| crystal | symmetry | system | theory | remark | ΔE<sub>rxn</sub> per atom removed (overall reaction) [eV] |
|---|---|---|---|---|---|
| bulk crystalline GaF<sub>3</sub> | R-3c | etch reaction GaF3(s) + HCl(g) → GaF2Cl(g) + HF(g) | HSE06-D3(BJ)//r2SCAN+rVV10 | only r2SCAN+rVV10 has a lab check's verdict | 2.06 |
| adsorbate-free β-Ga<sub>2</sub>O<sub>3</sub>(010) | - | reaction Ga* + 3 HCl(g) + 2 PMe3(g) → Ga vacancy holding 3 H + GaCl3(PMe3)2(g) at a top Ga atom (originally bonded to 3 O), 1.37 nm² cell | ωB97M-V//r2SCAN+rVV10 | not checked against measurements; the surface is metastable, as it has a lower form | -6.11 |
| NiF<sub>2</sub>(110) | - | reaction Ni* + 2 F* + SiCl4(g) → Ni vacancy + NiFCl(g) + SiFCl3(g) at a top Ni atom (originally bonded to 5 F), 1.20 nm² cell | RPBE//r2SCAN+rVV10 | r2SCAN+rVV10 missed its lab check on which materials etch | 1.69 |
| NiCl<sub>2</sub>(10-14) | - | reaction Ni* + 2 Cl* + 2 HNMe2(g) → Ni vacancy + Ni(NMe2)2(g) + 2 HCl(g) at a top Ni atom (originally bonded to 5 Cl), 1.44 nm² cell | HSE06-D3(BJ)//r2SCAN+rVV10 | r2SCAN+rVV10 missed its lab check on which materials etch; its electronic state is in doubt | 5.33 |
| YF3(010) | - | reaction Y* + 3 F* + 3 C2H6(g) → Y vacancy + Y(C2H5)3(g) + 3 HF(g) at a top Y atom (originally bonded to 8 F), 1.66 nm² cell | r2SCAN+rVV10 | this method missed its lab check on which materials etch | 14.72 |
| pristine bixbyite Y<sub>2</sub>O<sub>3</sub>(111) surface | - | reaction Y* + 3 Hhfac(g) → Y vacancy holding 3 H + Y(hfac)3(g) at a top Y atom (originally bonded to 5 O), 1.94 nm² cell | ωB97M-V//r2SCAN+rVV10 | r2SCAN+rVV10 missed its lab check on which materials etch | -2.15 |
| fluorine-passivated α-Al<sub>2</sub>O<sub>3</sub>(0001) with 15.3 fluorine atoms per nm² | - | reaction Al* + 3 F* + 2 THF(g) → Al vacancy + AlF3(THF)2(g) at a top Al atom (originally bonded to 3 O and 3 F), 1.37 nm² cell | rev-vdW-DF2//r2SCAN+rVV10 | not checked against measurements | 1.75 |
| beta-ZrF<sub>4</sub> (100) | - | reaction Zr* + 4 F* + 4 NH3(g) → Zr vacancy + Zr(NH2)4(g) + 4 HF(g) at a top Zr atom (originally bonded to 6 F), 1.54 nm² cell | RPBE//r2SCAN+rVV10 | r2SCAN+rVV10 missed its lab check on which materials etch | 5.93 |
| ScF<sub>3</sub>(100) at its fivefold site | - | reaction Sc* + 3 F* + 2 HCOOH(g) → Sc vacancy + ScF(HCOO)2(g) + 2 HF(g) at a top Sc atom (originally bonded to 5 F), 1.62 nm² cell | RPBE//r2SCAN+rVV10 | r2SCAN+rVV10 missed its lab check on which materials etch; the vacancy's form may be peculiar to r2SCAN+rVV10 | 4.55 |
| CoCl2(10-14) | - | reaction Co* + 2 Cl* + 2 pyridine(g) → Co vacancy + CoCl2(py)2(g) (py = pyridine) at a top Co atom (originally bonded to 5 Cl), 1.49 nm² cell | HSE06-D3(BJ)//r2SCAN+rVV10 | not checked against measurements | 0.41 |
| chlorinated monoclinic HfO2(-111), with 9.2 Cl per nm² | - | reaction Hf* + 4 Cl* + PMe3(g) → Hf vacancy + HfCl4(PMe3)(g) at a top Hf atom (originally bonded to 4 O and 3 Cl), 1.31 nm² cell | r2SCAN+rVV10 | not checked against measurements; includes the strain of a crowded layer; may include a rearrangement of the surface | 0.41 |
| α-AlF<sub>3</sub>(01-12) with a single AlF<sub>3</sub> ad-unit | - | reaction Al* + 3 F* + CH4(g) → AlF2(CH3)(g) + HF(g) at the added Al atom (originally bonded to 5 F), 1.92 nm² cell | ωB97M-V//r2SCAN+rVV10 | r2SCAN+rVV10 missed its lab check on which materials etch | 5.01 |